DFT results

- aqueous-phase Si–C scission by F⁻ in the SiF3-CH2Si(OH)3 cluster model of SiC or SiCO, microsolvated by 3 extra waters, 1 mol/L etchant, associative route: PBE0-D3(BJ)/SMD//B3LYP-D4 (remark: this method missed its lab check) ΔG of the reactant complex vs. separated reactants (25 °C) 10.5 kJ mol⁻¹, G(TS1) − G(separated reactants) for Si–O bond formation with H transfer at 25 °C 35.5 kJ mol⁻¹, Gibbs energy change from the separated reactants to the first intermediate (adduct) at 25 °C 6.6 kJ mol⁻¹, G(TS2) − G(separated reactants) at 25 °C (TS2: Si–F formation + 3 H transfers) 63.8 kJ mol⁻¹, ΔG(separated reactants → adduct Int2) at 25 °C 18.5 kJ mol⁻¹, ΔG of TS3 relative to separated reactants (Si–C bond breaking, H transfer, 25 °C) 100.3 kJ mol⁻¹
- F⁻-induced Si-Ge bond rupture with NH4⁺ present in the Si(OH)3-GeH3 cluster model of SiGe in aqueous media, associative mechanism, 3 additional explicit waters, preformed etchant complex at 1 mol/L: r2SCAN-D4/SMD//B3LYP-D4 (remark: this method missed its lab check) ΔG of the reactant complex vs. separated reactants (25 °C) 9.6 kJ mol⁻¹, ΔG‡(TS1) vs. separated reactants (Si–F formation, 25 °C) 32.7 kJ mol⁻¹, Gibbs energy change from the separated reactants to the first intermediate (adduct) at 25 °C 24.2 kJ mol⁻¹, Gibbs energy at 25 °C of the second transition state, where the silicon–germanium bond breaks, referenced to infinitely separated reactants 33.8 kJ mol⁻¹, ΔG of the second intermediate vs. separated reactants (bond broken, new group bound to the center, 25 °C) 2.4 kJ mol⁻¹, Gibbs free energy of TS3 (H transfer) relative to the separated reactants at 25 °C 3.8 kJ mol⁻¹
- aqueous cleavage of the Si-O bond of Si(OH)-O at a corner of the cube Si8O12, whose other corners bear H (a cluster model of SiO2) by acid hydrolysis with H3O⁺, microsolvated by 3 extra waters, 1 mol/L etchant, associative route: LC-ωPBE-D3(BJ)/SMD//B3LYP-D4 (remark: this method missed its lab check; probably too high, as the hydronium must stay beside the bond) ΔG of the reactant complex vs. separated reactants (25 °C) 36.5 kJ mol⁻¹, G(TS1) − G(separated reactants) for Si–O bond formation with H transfer at 25 °C 81.7 kJ mol⁻¹, Gibbs energy change from the separated reactants to the first intermediate (adduct) at 25 °C 81.4 kJ mol⁻¹, ΔG(separated reactants → adduct Int2) at 25 °C 95.0 kJ mol⁻¹, Gibbs energy ΔG of the Si–O bond-breaking transition state TS3 at 25 °C referenced to infinitely separated reactants 98.2 kJ mol⁻¹, ΔG of the product complex vs. separated reactants (25 °C) 48.4 kJ mol⁻¹
- F⁻-induced Ge-Si bond rupture with NH4⁺ present in the GeH3-SiH3 cluster model of SiGe in aqueous media, 3 extra explicit H2O, [preassociated etchant] = 1 M, direct route, no adduct: ωB97M-V/SMD//B3LYP-D4 (remark: this method missed its lab check) ΔG of the reactant complex vs. separated reactants (25 °C) 30.1 kJ mol⁻¹, relative Gibbs free energy of INT1 vs. separated reactants (bond cleaved, new group bound to the central atom, 25 °C) 157.8 kJ mol⁻¹, ΔG of the second intermediate vs. separated reactants (bond broken, new group bound to the center, 25 °C) 159.1 kJ mol⁻¹, ΔG of the product complex vs. separated reactants (25 °C) 44.5 kJ mol⁻¹
- water attack on cluster-modeled SiGe (GeH2(SiH3)-OH) with Ge-O bond rupture in aqueous solution, 3 additional explicit water molecules, pure water, associative mechanism: r2SCAN-D4/SMD//B3LYP-D4 (remark: this method missed its lab check) ΔG of the reactant complex vs. separated reactants (25 °C) 11.6 kJ mol⁻¹, free energy ΔG of the reaction intermediate referenced to infinitely separated reactants (adduct, 25 °C) 90.7 kJ mol⁻¹, ΔG of the product complex vs. separated reactants (25 °C) 10.2 kJ mol⁻¹
- aqueous cleavage of the Si-O bond of Si(OH)2-O in the ring Si(OH)2O(SiH2O)2 (a cluster model of strained SiO2) by F⁻ with NH4⁺, associative mechanism, 3 additional explicit waters, preformed etchant complex at 1 mol/L: ωB97M-V/C-PCM//B3LYP-D4 (remark: this method missed its lab check) ΔG of the reactant complex vs. separated reactants (25 °C) 11.7 kJ mol⁻¹, ΔG‡(TS1) vs. separated reactants (Si–F formation, 25 °C) 34.0 kJ mol⁻¹, free energy ΔG of the reaction intermediate referenced to infinitely separated reactants (adduct, 25 °C) 16.4 kJ mol⁻¹, Gibbs energy at 25 °C of the second transition state, where the silicon–oxygen bond breaks, referenced to infinitely separated reactants 41.2 kJ mol⁻¹, ΔG of the product complex vs. separated reactants (25 °C) 8.7 kJ mol⁻¹
- wet-etch step in which aqueous F⁻ breaks the Ge-O bond of the GeO2 cluster model Ge(OH)3-OGe(OH)3, microsolvated by 6 extra waters, 1 mol/L etchant, associative route: LC-ωPBE-D3(BJ)/SMD//B3LYP-D4 (remark: this method missed its lab check) ΔG of the reactant complex vs. separated reactants (25 °C) -3.9 kJ mol⁻¹, ΔG‡(TS1) vs. separated reactants (Ge–F formation, 25 °C) 14.4 kJ mol⁻¹, free energy ΔG of the reaction intermediate referenced to infinitely separated reactants (adduct, 25 °C) -13.3 kJ mol⁻¹, Gibbs energy at 25 °C of the second transition state, where the germanium–oxygen bond breaks, referenced to infinitely separated reactants 41.3 kJ mol⁻¹, ΔG of the product complex vs. separated reactants (25 °C) 3.4 kJ mol⁻¹
- the aqueous cleavage of the Si-P bond of Si(OH)3-PH2 (a cluster model of phosphorus-doped silicon) by HF, 3 further explicit waters, etchant at 1 mol/L, associative path: ωB97M-V/SMD//B3LYP-D4 (remark: this method missed its lab check) ΔG of the reactant complex vs. separated reactants (25 °C) 19.6 kJ mol⁻¹, ΔG_TS1 vs. isolated reactants (Si–F bond making plus 2 H transfers, T = 25 °C) 60.7 kJ mol⁻¹, free energy ΔG of the reaction intermediate referenced to infinitely separated reactants (adduct, 25 °C) 38.0 kJ mol⁻¹, ΔG_TS2 (Si-P breaking + H transfer, T = 25 °C, relative to the free reactants) 55.4 kJ mol⁻¹, ΔG of the product complex vs. separated reactants (25 °C) -91.0 kJ mol⁻¹
- wet-etch step in which aqueous F⁻ breaks the Zr-O bond of the ZrO2 cluster model Zr(OH)3-OZr(OH)3, extra explicit waters: 4, etchant: 1 M, path: new group binds to the metal first: PBE0-D3(BJ)/SMD//B3LYP-D4 (remark: this method missed its lab check; includes the metal's uptake of water; the metal may hold too few waters; forms with a further bridge, which can be much lower, were left out) ΔG of the reactant complex vs. separated reactants (25 °C) -47.7 kJ mol⁻¹, ΔG‡(TS1) vs. separated reactants (Zr–F formation, 25 °C) -16.5 kJ mol⁻¹, G(intermediate) − G(separated reactants) at 25 °C (bond intact, new non-aqua ligand on the metal) -86.4 kJ mol⁻¹, Gibbs energy at 25 °C of the second transition state, where the zirconium–oxygen bond breaks, referenced to infinitely separated reactants -35.3 kJ mol⁻¹, ΔG of the product complex vs. separated reactants (25 °C) -65.8 kJ mol⁻¹
- Si-N cleavage at Si(OH)2-NH in the silicon nitride ring model Si(OH)2NH(SiH2NH) by HF + H3O⁺ (aq), associative mechanism, 3 additional explicit waters, preformed etchant complex at 1 mol/L: r2SCAN-D4/SMD//B3LYP-D4 (remark: this method missed its lab check) ΔG of the reactant complex vs. separated reactants (25 °C) -12.0 kJ mol⁻¹
- H3PO4-mediated scission of the B–N bond in B(NH2)(OH)–NHB(NH2)2 in water (boron nitride cluster model), microsolvated by 3 extra waters, 1 mol/L etchant, associative route: LC-ωPBE-D3(BJ)/SMD//B3LYP-D4 (remark: this method missed its lab check) ΔG of the reactant complex vs. separated reactants (25 °C) -0.4 kJ mol⁻¹, G(TS1) − G(separated reactants) for B–O bond formation with H transfer at 25 °C 24.2 kJ mol⁻¹, Gibbs energy change from the separated reactants to the first intermediate (adduct) at 25 °C -31.8 kJ mol⁻¹, free energy of the second transition state (2 hydrogen transfers) with respect to the isolated reactants at 25 °C -12.4 kJ mol⁻¹, ΔG(separated reactants → adduct Int2) at 25 °C -47.7 kJ mol⁻¹, Gibbs energy ΔG of the B–N bond-breaking transition state TS3 at 25 °C referenced to infinitely separated reactants 6.7 kJ mol⁻¹
- breaking of the Ga-As bond in a cluster model of GaAs, Ga(OH)2(H2O)-AsH2, on reaction with HF in the aqueous phase, extra explicit waters: 6, etchant: 1 M, path: new group binds to the metal first: PBE0-D3(BJ)/SMD//B3LYP-D4 (remark: this method missed its lab check; includes the metal's uptake of water; the metal may hold too few waters) ΔG of the reactant complex vs. separated reactants (25 °C) -26.6 kJ mol⁻¹, ΔG‡(TS1) vs. separated reactants (Ga–F formation, 25 °C) 12.9 kJ mol⁻¹, ΔG of the first intermediate (bond unbroken, new non-aqua ligand on the metal) vs. separated reactants at 25 °C -33.4 kJ mol⁻¹, free energy of the second transition state (2 hydrogen transfers) with respect to the isolated reactants at 25 °C 34.8 kJ mol⁻¹, ΔG(IM2) relative to isolated reactants (bond unbroken, new metal-bound group other than H₂O, T = 25 °C) 7.3 kJ mol⁻¹, ΔG of the product complex vs. separated reactants (25 °C) -10.6 kJ mol⁻¹
- the aqueous oxidation of the Si-H bond of Si(SiH3)(OH)2-H (a cluster model of silicon) by peracetic acid with HF, 3 further explicit waters, etchant at 1 mol/L, its parts already together, multistep oxidation: r2SCAN-D4/SMD//B3LYP-D4 (remark: this method missed its lab check) ΔG of the reactant complex vs. separated reactants (25 °C) 6.2 kJ mol⁻¹, ΔG_TS1 vs. isolated reactants (Si–O bond making plus 3 H transfers, T = 25 °C) 47.6 kJ mol⁻¹, free energy ΔG of the reaction intermediate referenced to infinitely separated reactants (adduct, 25 °C) 41.8 kJ mol⁻¹, Gibbs energy of the second transition state relative to the separated reactants, H–O forms, Si–H breaks, O–O breaks and 4 H transfers, 25 °C 49.0 kJ mol⁻¹, ΔG of the product complex vs. separated reactants (25 °C) -458.7 kJ mol⁻¹
- aqueous-phase scission of the germanium–silicon bond in GeH2(OH)-SiH3 (a molecular model for SiGe) by the NH2O⁻ ion, microsolvated by 3 extra waters, 1 mol/L etchant, associative route: LC-ωPBE-D3(BJ)/SMD//B3LYP-D4 (remark: this method missed its lab check) ΔG of the reactant complex vs. separated reactants (25 °C) 11.9 kJ mol⁻¹, G(TS1) − G(separated reactants) for Ge–O bond formation with H transfer at 25 °C 24.8 kJ mol⁻¹, Gibbs energy change from the separated reactants to the first intermediate (adduct) at 25 °C 11.1 kJ mol⁻¹, Gibbs energy at 25 °C of the second transition state, where the germanium–silicon bond breaks, referenced to infinitely separated reactants 97.2 kJ mol⁻¹, ΔG of the second intermediate vs. separated reactants (bond broken, new group bound to the center, 25 °C) 84.7 kJ mol⁻¹, Gibbs free energy of TS3 (H transfer) relative to the separated reactants at 25 °C 94.3 kJ mol⁻¹
- In(OH)2(H2O)–PH2 + H3O⁺(aq) (In–P acid hydrolysis, InP cluster model), hydrolysis in 1 M etchant with 2 extra explicit solvent waters: ωB97M-V/SMD//B3LYP-D4 (remark: this method missed its lab check; includes the metal's uptake of water; the metal may hold too few waters) ΔG of the reactant complex vs. separated reactants (25 °C) -51.1 kJ mol⁻¹, ΔG_TS1 relative to infinitely separated reactants (transfer of 3 H), 25 °C 40.0 kJ mol⁻¹, free energy of the intermediate with respect to the isolated reactants at 25 °C (bond unbroken, no new group on the metal center except water) -18.2 kJ mol⁻¹, Gibbs energy at 25 °C of the second transition state, where the indium–phosphorus bond breaks, referenced to infinitely separated reactants -6.4 kJ mol⁻¹, ΔG of the product complex vs. separated reactants (25 °C) -24.6 kJ mol⁻¹
- the aqueous cleavage of the Si-H bond of SiH-H on an edge of a ten-atom cage cut from silicon and capped with H, as on a (100) face (a cluster model of silicon) by HF with H3O⁺, 3 further explicit waters, etchant at 1 mol/L, its parts already together, direct path with no adduct: ωB97M-V/SMD//B3LYP-D4 (remark: this method missed its lab check) ΔG of the reactant complex vs. separated reactants (25 °C) 32.5 kJ mol⁻¹, ΔGTS relative to the free reactants at 25 °C (Si–F formed, Si–H broken, 3 H transferred) 98.7 kJ mol⁻¹, ΔG of the product complex vs. separated reactants (25 °C) -40.7 kJ mol⁻¹
- aqueous cleavage of the Si-N bond of the silicon oxynitride cluster model Si(OSiH3)2(NH2)-NHSiH3 by HF with H3PO4, associative mechanism, 3 additional explicit waters, preformed etchant complex at 1 mol/L: ωB97M-V/C-PCM//B3LYP-D4 (remark: this method missed its lab check) ΔG of the reactant complex vs. separated reactants (25 °C) 9.4 kJ mol⁻¹, ΔG‡(TS1) vs. separated reactants (Si–O formation, 25 °C) 20.5 kJ mol⁻¹, Gibbs energy change from the separated reactants to the first intermediate (adduct) at 25 °C -11.8 kJ mol⁻¹, free energy of the second transition state (2 hydrogen transfers) with respect to the isolated reactants at 25 °C 16.3 kJ mol⁻¹, ΔG(separated reactants → adduct Int2) at 25 °C -19.5 kJ mol⁻¹, relative Gibbs energy of TS3 at 25 °C (Si-F bond formation and H transfer, separated reactants = 0) 22.0 kJ mol⁻¹
- OH⁻-induced Si–H bond rupture in Si(SiH3)3-H (a molecular model of silicon) in aqueous media, microsolvated by 6 extra waters, 1 mol/L etchant, associative route: ωB97M-V/SMD//B3LYP-D4 (remark: this method missed its lab check) ΔG of the reactant complex vs. separated reactants (25 °C) 26.6 kJ mol⁻¹, ΔG‡(TS1) vs. separated reactants (Si–O formation, 25 °C) 51.5 kJ mol⁻¹, free energy ΔG of the reaction intermediate referenced to infinitely separated reactants (adduct, 25 °C) 35.3 kJ mol⁻¹, G_rel of the second TS (Si–H bond rupture with H transfer, 25 °C, zero at the isolated reactants) 78.8 kJ mol⁻¹, ΔG of the product complex vs. separated reactants (25 °C) -52.1 kJ mol⁻¹
- the aqueous cleavage of the Ge-H bond of GeH(SiH3)2-H (a cluster model of SiGe) by F⁻ with NH4⁺, 3 further explicit waters, etchant at 1 mol/L, its parts already together, direct path with no adduct: r2SCAN-D4/SMD//B3LYP-D4 (remark: this method missed its lab check) ΔG of the reactant complex vs. separated reactants (25 °C) 32.0 kJ mol⁻¹, Gibbs energy of the transition state relative to the separated reactants (Ge-F forms, Ge-N forms, Ge-H breaks and H transfer, 25 °C) 132.5 kJ/mol, ΔG of the product complex vs. separated reactants (25 °C) 53.1 kJ mol⁻¹
- neutral Si–N hydrolysis of SiF3-N(SiH3)2 (Si3N4 cluster model) in water, 6 additional explicit water molecules, pure water, associative mechanism: ωB97M-V/C-PCM//B3LYP-D4 (remark: this method missed its lab check) ΔG of the reactant complex vs. separated reactants (25 °C) 30.2 kJ mol⁻¹, Gibbs energy change from the separated reactants to the first intermediate (adduct) at 25 °C 9.8 kJ mol⁻¹, Gibbs free energy of the second transition state (H transfer) relative to the separated reactants at 25 °C 14.0 kJ mol⁻¹, ΔG(separated reactants → adduct Int2) at 25 °C 11.8 kJ mol⁻¹, Gibbs free energy of TS3 (H transfer) relative to the separated reactants at 25 °C 27.9 kJ mol⁻¹, Int3 adduct free energy vs. free reactants (25 °C) 11.7 kJ mol⁻¹
- aqueous oxidation of the Si-B bond of SiH2(OH)-BH3⁻ (a cluster model of boron-doped silicon) by H2SO5, 3 additional explicit water molecules, 1 M preassociated etchant, stepwise oxidation: ωB97M-V/SMD//B3LYP-D4 (remark: this method missed its lab check) ΔG of the reactant complex vs. separated reactants (25 °C) 8.1 kJ mol⁻¹, relative Gibbs free energy of transition state 1 (H transfer, 25 °C, separated reactants = 0) 68.5 kJ mol⁻¹, G_rel of the first intermediate (uncleaved bond) at 25 °C, referenced to the free reactants -16.5 kJ mol⁻¹, G(TS2) − G(separated reactants) for the Si–O bond-forming and H-transfer step at 25 °C -1.1 kJ mol⁻¹, ΔG(separated reactants → adduct Int2) at 25 °C -5.2 kJ mol⁻¹, Int3 adduct free energy vs. free reactants (25 °C) -4.0 kJ mol⁻¹
- the aqueous cleavage of the Si-O bond of Si(OH)3-OB(OH)2 (a cluster model of borosilicate glass) by HO2⁻ (keeping its O-O bond), 3 further explicit waters, etchant at 1 mol/L, associative path: ωB97M-V/SMD//B3LYP-D4 (remark: this method missed its lab check) ΔG of the reactant complex vs. separated reactants (25 °C) -19.8 kJ mol⁻¹, ΔG‡(TS1) vs. separated reactants (Si–O formation, 25 °C) 12.5 kJ mol⁻¹, free energy ΔG of the reaction intermediate referenced to infinitely separated reactants (adduct, 25 °C) -7.5 kJ mol⁻¹, ΔG_TS2 (Si-O breaking + H transfer, T = 25 °C, relative to the free reactants) 31.5 kJ mol⁻¹, ΔG of the product complex vs. separated reactants (25 °C) 0.0 kJ mol⁻¹
- Si(SiH3)2(OH)-H + ClO⁻ reaction (aqueous Si-H oxidation, cluster model of Si), stepwise oxidation mechanism, 3 additional explicit waters, etchant concentration 1 mol/L: PBE0-D3(BJ)/SMD//B3LYP-D4 (remark: this method missed its lab check) ΔG of the reactant complex vs. separated reactants (25 °C) 12.9 kJ mol⁻¹, ΔG‡(TS1) vs. separated reactants (Si–O formation, 25 °C) 35.8 kJ mol⁻¹, free energy ΔG of the reaction intermediate referenced to infinitely separated reactants (adduct, 25 °C) 29.3 kJ mol⁻¹, relative free energy of the second TS (reference: separated reactants), H–O bond forming as the Si–H and O–Cl bonds break, 25 °C 54.8 kJ mol⁻¹, ΔG of the product complex vs. separated reactants (25 °C) -400.8 kJ mol⁻¹
- scission of the Hf–O linkage in Hf(OH)3–OZr(OH)3 (cluster representing doped or mixed HfO2) by the HF2⁻ anion in water, extra explicit waters: 3, etchant: 1 M, path: new group binds to the metal first: ωB97M-V/SMD//B3LYP-D4 (remark: this method missed its lab check; includes the metal's uptake of water; the metal may hold too few waters; forms with a further bridge, which can be much lower, were left out) ΔG of the reactant complex vs. separated reactants (25 °C) -70.8 kJ mol⁻¹, G(TS1) − G(separated reactants) for Hf–F bond formation with H transfer at 25 °C -62.4 kJ mol⁻¹, ΔG of the first intermediate (bond unbroken, new non-aqua ligand on the metal) vs. separated reactants at 25 °C -135.3 kJ mol⁻¹, Gibbs free energy of TS2 (Hf–F bond formation) relative to the separated reactants at 25 °C -103.0 kJ mol⁻¹, ΔG(IM2) relative to isolated reactants (bond unbroken, new metal-bound group other than H₂O, T = 25 °C) -174.4 kJ mol⁻¹, Gibbs energy ΔG of the Hf–O bond-breaking transition state TS3 at 25 °C referenced to infinitely separated reactants -119.7 kJ mol⁻¹